When polar orthorhombic ZrO<sub>2</sub> (S.G. 29, Pca21), 3.12% O site vacancies, uncompensated (film orientation: (111), biaxial strain: -2%, cell: Zr<sub>32</sub>O<sub>62</sub>) is calculated with DFT-PBEsol (remark: not checked against measurements), the lattice parameter a is 5.204 Å, the unit-cell parameter b is 5.015 Å and the c-axis lattice constant is 5.016 Å.

We ran PBEsol on rescaled r2SCAN geometries on the V_N–F complex in Ti<sub>2</sub>N (P4<sub>2</sub>/mnm, tetragonal) (vacancy creation plus F insertion beside 6 Ti, HF dissociating to supply F and give off H<sub>2</sub>, removed N at the pure element's chemical potential) (remark: not checked against measurements) and found that its heat of solution without zero-point correction is 4.05 eV and its solution energy with zero-point vibrational energy (ZPVE) evaluated at the r2SCAN level is 4.00 eV.

We ran r2SCAN with HSE06 band edges on a Zn<sub>Al</sub> center in CuAu-ordered GaAlAs<sub>2</sub> (P-4m2, tetragonal) (chemically ordered alloy, elemental reservoirs (Δμ<sub>i</sub> = 0 for all species)) (remark: not checked against measurements) and found that its formation energy with the Fermi level at midgap is 0.70 eV and its lowest-formation-energy charge state at midgap is -1 e.

We ran ωB97M-V//ωB97X-D3(BJ) on the gas-phase dissociative electron attachment e⁻ + PCl2(NHMe) → PCl2 + NHMe⁻ (remark: not checked against measurements) and found that its thermochemical threshold at 0 K is 2.97 eV.